DFT results

| formula | symmetry | case | theory | result |
|---|---|---|---|---|
| ZrN (zirconium mononitride) | #194 | (20-21) facet | r2SCAN | surface energy per unit area 2.2 J m⁻² |
| Co2FeGa | Fm-3m | - | r2SCAN, quasi-harmonic to first order | direction-averaged linear expansion coefficient αL(300 K) computed with the r2SCAN functional 10.57 10⁻⁶/K; r²SCAN mean coefficient of linear thermal expansion (CLTE) between 300 and 1000 K 11.7 10⁻⁶/K; Grüneisen γ (300 K, r²SCAN) 1.83; isochoric temperature derivative of pressure at 300 K from r2SCAN 6.10 MPa/K |